Calculated properties

- gaseous HfI4 in the saturated vapor over solid HfI4, chain structure, space group C2/c, 4 formula units per primitive cell: r2SCAN+rVV10//rev-vdW-DF2 (remark: the same calculation in rev-vdW-DF2 missed its lab check on differences between like compounds; melting and decomposition are ignored; the crystal's vibrations may need more k-points) mole fraction (at the temperature where the vapor pressure is 1 Torr) 1
- gas-phase reaction Sc(OMe)3 + NH3 → Sc(NH2)(OMe)2 + MeOH: transition-state theory on ωB97M(2)//PBE0-D3(BJ) (remark: not checked against measurements; the saddle lies below the separated products; the reactants first form a complex; the barrier from the reactants' complex may be much higher) log10 of the rate per molecule in s⁻¹ under 100 Pa of the co-reactant (200 °C) -0.6, log10 of the rate per molecule in s⁻¹ under 100 Pa of the co-reactant (300 °C) 0.9, log10 of the rate per molecule in s⁻¹ under 100 Pa of the co-reactant (400 °C) 2.0
- SnO2 (P42/mnm) with Hf on 3.12% of the Sn sites (8.6×10²⁰ cm⁻³), periodic array of neutral dopants, at the undoped r2SCAN lattice, no spin-orbit coupling: TASK on r2SCAN geometries (remark: not checked against measurements) number of free carriers per dopant in the host's bands 0.00
- [Cu(C6H5N3)(H2O)2]⁺ dissolved in water, distorted T-shaped, singlet, ligand bound by 1 ring N, protonated at ring N; ligand, in any protonation state: benzotriazole: B3LYP-D4/C-PCM with no outer waters highest harmonic wavenumber 3838 cm-1
- amorphous InGaZnO_x (In/Ga/Zn molar ratio 1/2/1), Ga atom (with a share of the trapped electrons; neighbours O at 1.85, 1.92 and 1.97 Å; nearest metal Zn at 2.44 Å; 1.44 Å from the defect) at an O vacancy holding one H (charge -1; as H on metal; the missing O was bonded to 3 Ga; nearest metals Ga at 1.4 Å, Zn at 2.0 Å, Ga at 2.3 Å, Zn at 3.0 Å and Ga at 3.2 Å): r2SCAN (remark: a learned potential made the glass; metals trap two of the electrons, and in HSE06 such forms are almost never as stable as charge +1) gain of s electrons in the atom's sphere (relative to the same atom without the defect) 0.12
- O-deficient site (V_O) with added H close to the a-Al2O3/a-In3GaZn2O8 interface, 1.3 Å into the amorphous In3GaZn2O8 from interface 1: HISS (remark: one site in one model; a nearby site is lower; a lower state of another sort isn't counted; a lower structure may be missing; the passivant doesn't stay bonded at the defect; includes a wider rearrangement of the stack; not checked against measurements) binding energy (positive if bound) relative to a free H atom (Fermi level at the VBM of amorphous In3GaZn2O8) 6.06 eV, binding energy (positive if bound) relative to a free H atom (Fermi level at mid-gap of amorphous In3GaZn2O8) 4.47 eV, binding energy (positive if bound) relative to a free H atom (Fermi level at the CBM of amorphous In3GaZn2O8) 2.87 eV
- bare monoclinic HfO2(-111), reaction Hf* + 4 CF3COOH(g) → Hf vacancy holding 4 H + Hf(CF3COO)4(g) at a top Hf atom (originally bonded to 6 O), 1.31 nm² cell: RPBE//r2SCAN+rVV10 (remark: r2SCAN+rVV10 missed its lab check on which materials etch) overall reaction energy per atom removed -1.00 eV
- polar orthorhombic HfO2 (space group Pca2₁), clamped to the polar phase's (001) plane at +2% biaxial strain, in its own lowest orientation: LDA (remark: not checked against measurements) shortest edge of the pseudocubic cell 4.912 Å, middle edge of the pseudocubic cell 5.077 Å, longest edge of the pseudocubic cell 5.286 Å
- Ge(001)-2x1 with a chemisorbed H layer, band of the Ge-H stretch of GeH bonded to two Ge (one mode per cell) at the reacting site after the step H* + H* → H2(g) (with both atoms from the first of two neighbouring top atoms that aren't dimerised (GeH-H and GeH-H); each site atom also has an outer H), 2.6 nm² cell: rev-vdW-DF2 (remark: not checked against measurements; the product may have lower forms) infrared intensity (per cell, field normal to the surface) 23 km/mol
- amorphous InGaZnO_x (In/Ga/Zn molar ratio 4/2/3), In atom (bonded to 5 O at 2.06 to 2.52 Å), defect-free, quenched sample 4: HSE06 on r2SCAN geometries (remark: such values missed their lab check, which had only other elements; a learned potential made the glass) quadrupole coupling C_Q of ¹¹⁵In -223 MHz
- amorphous In-Zn oxide (In:Zn = 1:5), Zn atom (neighbours O at 1.99, 2.00 and 2.04 Å; H at 1.66 Å; nearest metal Zn at 2.97 Å; 1.66 Å from the defect) at interstitial H (charge -1; as H on metal; nearest metals Zn at 1.7 Å, Zn at 1.7 Å, In at 2.7 Å, In at 3.0 Å and Zn at 3.0 Å): r2SCAN ΔSCF (remark: not checked against measurements; a learned potential made the glass; usually not the lowest form at this charge; without the cell's charged background, about 0.2 eV higher per unit of positive charge) core-level Zn 2p binding-energy shift (relative to its element's mean in the defect-free film) 0.30 eV
- CH3Cl adsorbate on Co(0001): r2SCAN+rVV10//rev-vdW-DF2 (remark: the same calculation in rev-vdW-DF2 missed its lab check on binding energies) harmonic free energy of adsorption at 10 Pa (200 °C) 0.51 eV, harmonic free energy of adsorption at 10 Pa (300 °C) 0.72 eV, harmonic free energy of adsorption at 10 Pa (400 °C) 0.93 eV
- TiO2 (structure type: anatase), (112) film at -1% biaxial strain, space group C2/c, the ideal anatase cell's axes a ≤ b, single domain at 0 K and fixed strain: r2SCAN+rVV10 with PBEsol's Born charges and ε∞ (remark: this method missed its lab check) permittivity between fields of ±1 MV/cm (normal to the film) 52.2, polarization induced by 1 MV/cm (normal to the film) 4.54 μC/cm², energy density stored at 1 MV/cm (normal to the film) 2.26 J/cm³
- monoclinic zirconia, Rh(Zr) defect, net spin 1 μB at charge -4 and 0 μB at charge -5, in a metastable form at charge -4: HSE06 (remark: one charge is never the lowest (negative U); it has rearranged away from the named sites; one vibration describes it poorly; such barriers missed their lab check, and real ones can be far lower) classical capture barrier from the configuration-coordinate curves (electron capture at charge -4) 0.13 eV, Marcus capture barrier (electron capture at charge -4) 0.05 eV
- NiSi2 deposition on silicon-terminated NiSi2(111) by thermal ALD with alternating exposures to Ni(C5H7O2)2 (first) and Si2H6, doses: 10 Pa for 2 s then 100 Pa for 10 s, with 5 s purges, acac: acetylacetonate: a mean-field microkinetic model on RPBE//rev-vdW-DF2 (worse than guessing on published processes) (remark: this model missed its lab check; the model has no sink for the precursor's carbon, so any that stays limits growth; saturation is unsure, as dense layers rebuild the surface; no growth of NiSi2; that may be false, as this functional puts deposition too far uphill) net Ni growth per cycle (400 °C) 0.00 atoms/nm², net Si growth per cycle (400 °C) 0.00 atoms/nm²
- gas-phase ligand-exchange reaction Ti(CH3)Cl3 + Si2H6 → TiH(CH3)Cl2 + SiH3SiH2Cl: ωB97X-D3(BJ) Ti-H distance (new bond in the first product) 1.68 Å, Ti-H Mayer bond order (new bond in the first product) 0.97, Hirshfeld charge on the Ti in the first product 0.47 e, Si-Cl distance (new bond in the second product) 2.06 Å, Si-Cl Mayer bond order (new bond in the second product) 1.11, Hirshfeld charge on the Si at the reaction site in the second product 0.25 e
- amorphous InGaZnO_x (In/Ga/Zn molar ratio 1/3/2), Zn atom (bonded to 6 O; to 4 O without the defect; 3.93 Å from the defect) at an O vacancy holding one H (charge -1; as H on metal; the missing O was bonded to 1 In and 2 Ga; nearest metals Ga at 1.5 Å, Ga at 1.7 Å, In at 2.7 Å, Zn at 3.1 Å and In at 3.5 Å): r2SCAN (remark: not checked against measurements; a learned potential made the glass; metals trap two of the electrons, and in HSE06 such forms are almost never as stable as charge +1; without the cell's charged background, about 0.2 eV higher per unit of positive charge; with the core hole its sign may differ) initial-state Zn 1s binding-energy shift (relative to its element's mean in the defect-free film) 0.41 eV, initial-state Zn 1s binding-energy shift (relative to the same atom without the defect) -0.13 eV
- a-InGaZnO4 obtained at a quenching rate of 270 K ps⁻¹, O atom (bonded to 2 Ga and 2 Zn at 1.84 to 2.33 Å), defect-free, quenched sample 6: r2SCAN with semicore states (remark: such values missed their lab check; a learned potential made the glass) quadrupole coupling C_Q of ¹⁷O 2.97 MHz
- Al(111)/w-Al0.67Sc0.33N(0001)/Al(111) capacitor in short circuit, 8 cation planes thick, ordered alloy with zigzag chains of the rarer cation, fcc Al strained to fit the film, abrupt single-domain model, with 1/3 N removed for each outermost cation at its top interface, polarized away from the top interface: TASK on r2SCAN+rVV10 geometries (remark: not checked against measurements; an electrode reconstructed in the reference capacitor) shift of the top interface's electron barrier from the stoichiometric interface's -0.18 eV
- OH⁻ + Sb(OH)2 fragmentation channel in DEA to gaseous Sb(OH)3: ωB97M-V//ωB97X-D3(BJ) (remark: not checked against measurements) thermochemical threshold energy at 0 K 2.11 eV
- amorphous InGaZnO_x (In/Ga/Zn molar ratio 2/1/1), O atom (bonded to 2 In, 1 Ga and 1 Zn; 3.46 Å from the defect) at an O vacancy holding one H (charge +1; as H on metal; the missing O was bonded to 2 In and 2 Zn; nearest metals Zn at 2.0 Å, In at 2.2 Å, In at 2.2 Å, Zn at 2.5 Å and Zn at 3.5 Å): r2SCAN (remark: not checked against measurements; a learned potential made the glass; without the cell's charged background, about 0.2 eV higher per unit of positive charge; with the core hole its sign may differ) initial-state O 1s binding-energy shift (relative to its element's mean in the defect-free film) 0.60 eV, initial-state O 1s binding-energy shift (relative to the same atom without the defect) 0.21 eV
- Ru(cyclo[CH2CHCHCHCHCH])(cymene) adsorbed on Ru(10-11), cymene: p-cymene: r2SCAN+rVV10//rev-vdW-DF2 (remark: the same calculation in rev-vdW-DF2 missed its lab check) formation energy (against Ru(s), CH4(g) and H2(g)) 12.30 eV
- CH3C(CH2)NH2 adsorbed on Ni-terminated δ-Ni2Si(100) (axes b < a < c): rev-vdW-DF2 (remark: this method missed its lab check) adsorption energy (negative if bound) -1.89 eV, formation energy (against CH4(g), NH3(g) and H2(g)) 1.35 eV
- Ge dangling bond with two Ge and one O back bonds near the Ge(001)/HfO2 interface, 0.4 Å into the Ge from interface 2, the lower (001) face of Ge against HfO2, total charge +1, reaction: Ge-H + H on an anion → bare Ge + H2: r2SCAN (remark: one path at one site in one model; not checked against measurements) energy of the initial state relative to the neutral dangling bond alone, H2 in the gas and a hole at the valence edge of Ge -1.81 eV, energy of the transition state relative to the neutral dangling bond alone, H2 in the gas and a hole at the valence edge of Ge 1.21 eV